When the aqueous equilibrium [Y(C6H5O7)(H2O)5] ⇌ [Y(C6H4O7)(H2O)5]⁻ + H⁺ (ligand, in any protonation state: citrate) is calculated with ωB97M-V/SMD//B3LYP-D4 with 12 explicit outer waters (remark: this method missed its lab check; the method's mean absolute error on like measurements is 1.6 log units), the −log Ka at 25 °C is 8.9 and the standard molar Gibbs energy of reaction at 25 °C is 50.8 kJ/mol. We ran PBE0-D3(BJ)/SMD//B3LYP-D4 with 12 explicit outer waters on the deprotonation of [Ca(NH2OH)(H2O)7]²⁺ in water to give [Ca(NH2OH)(OH)(H2O)6]⁺ and H⁺ (ligand, in any protonation state: hydroxylamine) (remark: the same calculation in ωB97M-V/SMD missed its lab check; the method's mean absolute error on like measurements is 2.2 log units) and found that its −log Ka at 25 °C is 9.5. We ran PBE0-D3(BJ)/SMD//B3LYP-D4 with 12 explicit outer waters on the aqueous equilibrium [Ta(C3H2O4)(C3H3O4)(OH)2(H2O)] ⇌ [Ta(C3H2O4)(C3H3O4)(OH)3]⁻ + H⁺ (ligand, in any protonation state: malonate) (remark: the same calculation in ωB97M-V/SMD missed its lab check; the method's mean absolute error on like measurements is 2.2 log units) and found that its −log Ka at 25 °C is -2.1. We ran DLPNO-CCSD(T)/CBS//B3LYP-D4 plus ωB97M-V/SMD solvation with no outer waters and a literature proton hydration energy on the aqueous protolysis reaction [Bi(NH2OH)(H2O)7]³⁺ ⇄ [Bi(NH2OH)(OH)(H2O)6]²⁺ + H⁺ (ligand, in any protonation state: hydroxylamine) (remark: the same calculation in ωB97M-V/SMD missed its lab check; the method's mean absolute error on like measurements is 4.4 log units) and found that its −log Ka at 25 °C is 0.9. When the dissociation of [Au(C2H5NO2)(OH)(H2O)2]²⁺ into [Au(C2H4NO2)(OH)(H2O)]⁺, H2O and H⁺ in water (ligand, in any protonation state: glycinate) is calculated with ωB97M-V/SMD//B3LYP-D4 with no outer waters and a literature proton hydration energy (remark: this method missed its lab check; the method's mean absolute error on like measurements is 4.1 log units), the −log Ka at 25 °C is -12.1 and the standard molar Gibbs energy of reaction at 25 °C is -68.9 kJ/mol. We ran DLPNO-CCSD(T)/CBS//B3LYP-D4 plus ωB97M-V/SMD solvation with no outer waters and a literature proton hydration energy on the dissociation of [Sn(C6H5O2)(H2O)2]⁺ into [Sn(C6H4O2)(H2O)2] and H⁺ in aqueous solution (ligand, in any protonation state: catecholate) (remark: the same calculation in ωB97M-V/SMD missed its lab check; the method's mean absolute error on like measurements is 4.4 log units) and found that its −log Ka at 25 °C is -1.1. When the dissociation of [Fe(C6H5O2)(H2O)4]⁺ into [Fe(C6H4O2)(H2O)4] and H⁺ in aqueous solution (ligand, in any protonation state: catecholate) is calculated with ωB97M-V/C-PCM//B3LYP-D4 with no outer waters and a literature proton hydration energy (remark: the same calculation in ωB97M-V/SMD missed its lab check), the −log Ka at 25 °C is 8.2. We ran r2SCAN-D4/SMD//B3LYP-D4 with 12 explicit outer waters on the protolytic equilibrium [WO2(C2H4NO2)(C2H5NO2)(OH)] ⇌ [WO3(C2H4NO2)(C2H5NO2)]⁻ + H⁺ in aqueous medium (ligand, in any protonation state: glycinate) (remark: the same calculation in ωB97M-V/SMD missed its lab check; the method's mean absolute error on like measurements is 2.6 log units) and found that its −log Ka at 25 °C is -1.3. When the deprotonation of [Y(C5H7O2)(H2O)6]²⁺ in water to give [Y(C5H7O2)(OH)(H2O)5]⁺ and H⁺ (ligand, in any protonation state: acetylacetonate) is calculated with ωB97M-V/C-PCM//B3LYP-D4 with no outer waters and a literature proton hydration energy (remark: the same calculation in ωB97M-V/SMD missed its lab check), the −log Ka at 25 °C is 5.9. When the aqueous equilibrium [Sr(C6H5O2)(H2O)7]⁺ ⇌ [Sr(C6H4O2)(H2O)6] + H2O + H⁺ (ligand, in any protonation state: catecholate) is calculated with ωB97M-V/SMD//B3LYP-D4 with 12 explicit outer waters (remark: this method missed its lab check; the method's mean absolute error on like measurements is 1.6 log units), the −log Ka at 25 °C is 7.2 and the standard molar Gibbs energy of reaction at 25 °C is 41.2 kJ/mol. When the reaction [Te(C6H5O7)(OH)4]⁻(aq) ⇌ [TeO(C6H5O7)(OH)3]²⁻(aq) + H⁺(aq) (ligand, in any protonation state: citrate) is calculated with ωB97M-V/SMD//B3LYP-D4 with no outer waters and a literature proton hydration energy (remark: this method missed its lab check; the method's mean absolute error on like measurements is 4.1 log units), the −log Ka at 25 °C is 1.7 and the standard molar Gibbs energy of reaction at 25 °C is 9.6 kJ/mol. We ran r2SCAN-D4/SMD//B3LYP-D4 with no outer waters and a literature proton hydration energy on the protolytic equilibrium [Mg(C2O4)(H2O)4] ⇌ [Mg(C2O4)(OH)(H2O)3]⁻ + H⁺ in aqueous medium (ligand, in any protonation state: oxalate) (remark: the same calculation in ωB97M-V/SMD missed its lab check; the method's mean absolute error on like measurements is 4.0 log units) and found that its −log Ka at 25 °C is 15.1. We ran PBE0-D3(BJ)/SMD//B3LYP-D4 with 12 explicit outer waters on [Hf(C2H3O2)(OH)(H2O)4]²⁺(aq) + H2O(aq) ⇌ [Hf(C2H3O2)(OH)2(H2O)4]⁺(aq) + H⁺(aq) (ligand, in any protonation state: acetate) (remark: the same calculation in ωB97M-V/SMD missed its lab check; the method's mean absolute error on like measurements is 2.2 log units) and found that its −log Ka at 25 °C is 4.3. When the dissociation of [Fe(C2H7O7P2)(H2O)5]⁺ into [Fe(C2H6O7P2)(H2O)4], H2O and H⁺ in water (ligand, in any protonation state: 1-hydroxyethane-1,1-diphosphonate) is calculated with PBE0-D3(BJ)/SMD//B3LYP-D4 with no outer waters and a literature proton hydration energy (remark: the same calculation in ωB97M-V/SMD missed its lab check; the method's mean absolute error on like measurements is 4.1 log units), the −log Ka at 25 °C is -1.3. We ran ωB97M-V/C-PCM//B3LYP-D4 with no outer waters and a literature proton hydration energy on the reaction of [Ba(C6H4O2)(H2O)6] with H2O in water to give [Ba(C6H4O2)(OH)(H2O)6]⁻ and H⁺ (ligand, in any protonation state: catecholate) (remark: the same calculation in ωB97M-V/SMD missed its lab check) and found that its −log Ka at 25 °C is 16.8. When the aqueous acid–base equilibrium [Ca(C3H2O4)(H2O)7] ⇌ [Ca(C3H2O4)(OH)(H2O)5]⁻ + H⁺ + H2O (ligand, in any protonation state: malonate) is calculated with LC-ωPBE-D3(BJ)/SMD//B3LYP-D4 with no outer waters and a literature proton hydration energy (remark: the same calculation in ωB97M-V/SMD missed its lab check; the method's mean absolute error on like measurements is 4.1 log units), the −log Ka at 25 °C is 17.6.